ordered GeSe₀.₇₅S₀.₂₅ [#2], Cl dopant on a Se site, an ordered alloy, on the 2i site with 3 Ge neighbours at a mean 2.56 Å / HSE06 hybrid DFT / nearest-neighbor Cl-Ge distance (charge state +1): 2.50 Å / displacement of Cl from the lattice site in charge state +1: 0.21 Å / nearest-neighbor Cl-Ge distance (charge state -1): 2.37 Å / displacement of Cl from the lattice site in charge state -1: 0.25 Å
gaseous Rh(O)H, name: hydridooxorhodium / PBE0-D3(BJ)//ωB97X-D3(BJ) (remark: not checked against measurements; a ground state's spin is unsure) / adiabatic electron affinity E_ea: 1.68 eV / vertical detachment energy of the anion: 1.76 eV
amorphous SiO₂ surface bearing 4.1 OH per square nanometer, etch step (*O)2SiF2 + CH3F(g) → (*O)SiF3 + *OCH3 (CH3F breaking the Si-O back bond; once the site has reacted with 1 HF), at the Si that starts bonded to F at 1.57, F at 1.58, O at 1.60 and O at 1.61 Å, whose 1.61 Å bond breaks, 1.45 nm² cell / transition-state theory on r2SCAN+rVV10 (remark: this method missed its lab check on barriers; one patch of a glass that a learned potential made; one site of one small amorphous model; the surface is metastable, as it has a lower form) / log₁₀[r(1 Torr, 25 °C)/s⁻¹] for reaction from the gas phase (r per free site): -30.5 / log₁₀[r(1 Torr, 250 °C)/s⁻¹] for reaction from the gas phase (r per free site): -16.7 / log₁₀[r(1 Torr, 600 °C)/s⁻¹] for reaction from the gas phase (r per free site): -9.1 / log10 of the elementary-step rate constant in s⁻¹ from the adsorbed state at T = 25 °C: -26.6 / log10 of the elementary-step rate constant in s⁻¹ from the adsorbed state at T = 250 °C: -10.4 / log10 of the elementary-step rate constant in s⁻¹ from the adsorbed state at T = 600 °C: -1.6
NF3 adsorbed on hydroxylated anatase TiO2(001), with 4.7 terminal OH per nm², coverage 0.78 per nm², reacted: split into NO (with O from the surface, unbound) and 3 × F (on Ti), 3 F-N bonds opened / ωB97M-V//r2SCAN+rVV10 (remark: not checked against measurements; the real surface's reconstruction is left out; other products may be lower) / adsorption energy with surface reaction, referenced to the gas-phase molecule (exothermic negative): -4.65 eV
hydrolysis of the Si–N bond in the silicon nitride cluster model Si(OH)₃-NHSiH₃ by water in aqueous solution, 3 further explicit waters, in pure water, an alternative to the lowest path found, associative path / r2SCAN-D4/SMD//B3LYP-D4 (remark: this method missed its lab check; ωB97M-V's Si-N barriers are far below those from measured etch rates) / ΔG‡(25 °C, largest rise from reactants or any earlier minimum): 78.7 kJ/mol
ferroelectric lithium metaniobate [#161], Cu in an interstitial position / DD-RSH-CAM (remark: a lower state may be missing; less sure for a partly filled d or f shell; a charge may not be stable; the carriers may be the host's own; the guest may have taken a host atom's site; this method missed its lab check) / (3+/4+) transition level above the valence band: 1.58 eV / (3+/4+) transition level below the conduction band: 4.71 eV
AlF adsorbed on the Al-terminated Al₃Ti(110) surface / optB88-vdW//rev-vdW-DF2 (remark: the same calculation in rev-vdW-DF2 missed its lab check on binding energies) / harmonic-oscillator adsorption free energy at 10 Pa, 200 °C: -0.64 eV / harmonic-oscillator adsorption free energy at 10 Pa, 300 °C: -0.41 eV / harmonic-oscillator adsorption free energy at 10 Pa, 400 °C: -0.19 eV
lone Ru atom on a free-standing graphene membrane with a divacancy, 4 of its perimeter carbon atoms being replaced by O / HSE06+rVV10 on r2SCAN+rVV10 geometries (remark: the same calculation in r2SCAN+rVV10 missed its lab check) / binding energy at the most stable site, relative to the free atom (positive = bound): 1.54 eV / energy at the most stable site relative to an adatom on the pristine sheet: -0.18 eV
hydrogen interstitial defect in amorphous In-Ga-Zn oxide of metal composition In:Ga:Zn = 1:3:6, mean over samples / HSE06 + transition-state theory with r2SCAN prefactors (remark: a learned potential made the glass; the activation energy is too high, to judge by measurements) / activation energy of the defect diffusion coefficient, charge +1, 100–400 °C: 1.13 eV
amorphous multicomponent oxide with In, Ga and Zn cations in a mole ratio of 4:1:1, O atom (bonded to 3 In; 3.77 Å from the defect) at an O vacancy holding two H (charge +2; as one H on metal and a hydroxyl; the missing O was bonded to 4 In; nearest metals In at 2.1 Å, In at 2.2 Å, In at 2.3 Å, In at 2.7 Å and In at 3.6 Å) / LAK on r2SCAN geometries (remark: such values missed their lab check; a learned potential made the glass; includes a lasting rearrangement of the glass) / ¹⁷O quadrupolar coupling constant C_Q: 4.73 MHz
gas-phase ion-pair formation e⁻ + ZnMe(NSi2H6) → ZnMe⁺ + NSi2H6⁻ + e⁻ / CCSD(T)//ωB97X-D3(BJ) (remark: not checked against measurements) / thermodynamic energy threshold E_thr at 0 K: 8.53 eV
atomic H adsorbate on the CoSi₂(111) surface with Si termination / rev-vdW-DF2 (remark: this method missed its lab check) / formation energy E_f with respect to gaseous H₂: -0.35 eV